ordered W0.5Mo0.5TeSe, 2D sheet; DFT-PBEsol; density of states within about 0.4 eV of the Fermi level: 0.254 states/eV per atom; energy of mixing from WMoTe4 and WMoSe4 as such sheets: -42.36 meV/atom
FePTe3, neutral phosphorus monovacancy in a sheet, 30 atoms/cell; DFT-r2SCAN (remark: doubtful); work function: 4.53 eV
hexagonal GaN; HSE06@PBE; calculated band gap: 3.20 eV [experimental value: band gap = 3.4 eV (wurtzite, at Γ)]
rhombohedral intermetallic CoAl (R-3m), (10-10) facet, 6.2 Å thick; revPBE (remark: doubtful: it includes the strain energy of another functional's geometry); surface energy: 1.57 J/m2
Pd2BiSb (P-6m2); DFT-PBEsol; calculated band gap: 0.00 eV
trigonal ordered ZnS0.5Se0.5 (P3m1), indium-for-zinc substitution (next to 1 S and 3 Se), 1 out of 18; DFT-r2SCAN; lattice constant a: 3.921 Å; lattice constant c: 6.498 Å; mean distance from the doped site to its 4 nearest neighbours: 2.658 Å; change in volume per atom: 2.447 %
NaCl-type HfC, (001) facet, 9.2 Å thick; vdW-DF2 (remark: doubtful: it includes the strain energy of another functional's geometry); surface energy: 1.52 J/m2 [experimental value: HfC (phase not stated): mean surface energy = 2.13 J/m² (1723 K, multiphase equilibrium)]
rhombohedral ordered LiTa0.5Nb0.5O3 (R-3), (11-20) facet, 10.3 Å thick; DFT-r2SCAN; ionization potential: 7.31 eV
CuAu-type LiBi; DFT-PBEsol; density of states within about 0.2 eV of the Fermi level: 0.320 states/eV per atom; mean Fermi velocity: 13.60 10⁵ m/s
RbK5Cl6 (C2/m), (010) surface, 20.0 Å film; DFT-PBEsol; ionization potential: 5.84 eV
D024 TiPd3 (P63/mmc), (0001) surface, 4.5 Å film; DFT-PBE; work function: 4.96 eV
tetragonal SrPd2As2 (strontium palladium arsenide) (I4/mmm), yttrium-for-strontium substitution, 1 out of 5; DFT-r2SCAN; substitution energy: -0.06 eV
monoclinic BaSeS (Cc); PBE+D3 (remark: doubtful: it includes the strain energy of another functional's geometry); formation energy: -1.47 eV/atom
cubic Rb2SbCl6 (Fm-3m), bromine-for-chlorine substitution, 1 out of 24; PET-MAD-S 1.6 (machine-learned potential); substitution energy: 0.11 eV
monoclinic ordered Zr0.5Ti0.5Se2 (P2/m); PBE+D3(BJ); density of states at the Fermi level: 0.208 states/eV per atom
orthorhombic FeNiB2 (iron nickel boride) (Amm2), (010) facet, 8.6 Å thick; DFT-PBEsol; work function: 4.79 eV
hexagonal ScGa3C3 (scandium gallium carbide) (P-6m2), (11-20) facet, 3.4 Å thick; DFT (LDA) (remark: doubtful: it includes the strain energy of another functional's geometry); surface energy: 0.71 J/m2
rhombohedral LiBiCl6 (lithium bismuth chloride) (R-3), zinc-for-lithium substitution, 1 out of 4; SevenNet-l3i5+D3(BJ) (machine-learned potential); substitution energy: 0.25 eV
rock-salt TiN (Fm-3m), Cl substituting for N, 1 in 16; DFT-PBEsol; density of states within about 0.4 eV of the Fermi level: 0.400 states/eV per atom
orthorhombic PtPd3Ni2Si3 (platinum palladium nickel silicide) (Amm2), (010) facet, 21.1 Å thick; PET-OMat-S (machine-learned potential); surface energy: 1.75 J/m2
rock-salt PbTe (Fm-3m), neutral lead monovacancy, 32-atom simulation cell, Te-rich chemical potentials; PET-OMat-S (machine-learned potential); formation energy: 0.89 eV
Ag, slab cut parallel to the (0001) plane, thickness ~12 Å, Cu replacing the outermost Ag atoms; DFT-PBEsol; mean distance to the nearest neighbour: 2.682 Å; height between the outermost atoms: 8.781 Å; distance from a replaced site to the nearest atom of the rest of the film: 2.636 Å
In2AsP (P-4m2); r2SCANh (remark: doubtful: it includes the strain energy of another functional's geometry); energy of mixing from InP and InAs in the F-43m structure: 5.895 meV/atom
trigonal ordered In0.25Al0.75N (P3m1), neutral indium monovacancy, 32 atoms/cell; PBE0; calculated widest gap near the Fermi level: 2.211 eV; calculated gap between filled and empty levels: 0.000 eV
Sb3GaSe4Te2, chlorine-for-selenium substitution (site 1 of 4) in a sheet, 1 out of 8; DFT-PBE (remark: doubtful: the k-mesh, or the interpolation on it, may be too coarse); lattice constant a: 4.076 Å; lattice constant b: 6.842 Å; height between the outermost atoms: 8.412 Å; change in area per atom: 0.723 %
orthorhombic LuTiB4 (lutetium titanium boride) (Immm); DFT (LDA) (remark: doubtful: it includes the strain energy of another functional's geometry); energy of mixing from LuB2 and TiB2 in the P6/mmm structure: 64.48 meV/atom
monoclinic ordered Ta0.5Nb0.5As1.5P0.5 (Cm); DFT-HSE06 (remark: doubtful: it includes the strain energy of another functional's geometry); energy of mixing from Nb2As3P and Ta2As3P in the C2/m structure: -0.448 meV/atom
monoclinic InGa4AlN6 (indium gallium aluminum nitride) (Cm), (010) facet, 9.8 Å thick; r2SCAN+D3(BJ)-ATM; electron affinity: 4.11 eV
trigonal Nb4CNS2 (P-3m1); DFT-PBE; elastic constant C33: 315.1 GPa; elastic constant C44: 95.85 GPa
tetragonal intermetallic Th2Al (I4/mcm), (101) facet, 4.5 Å thick; DFT-r2SCAN; density of states within about 0.2 eV of the Fermi level: 1.507 states/eV per atom
diamond cubic Si (Fd-3m), (111) facet, slab thickness 9.5 Å, H-passivated; DFT-HSE06; calculated smallest direct gap: 2.488 eV [experimental value: bulk Si (Fd-3m): smallest direct gap = 3.37 eV (0 K, at Gamma point)]
cubic Mg (Fm-3m), neutral hydrogen in an interstitial position, 36 atoms/cell; DFT-PBEsol; density of states within about 0.4 eV of the Fermi level: 0.445 states/eV per atom